DFT results

DFT (PBEsol) run on orthorhombic Bi₂Au₃Mg₈ (#65) finished: bulk modulus = 52 GPa
DFT (r2SCAN) run on tetragonal Rh₂Sr₂GeSi (#99), Sr-site Eu (next to 4 Rh and 4 Si), 1 in 8 finished: substitution energy = -0.17 eV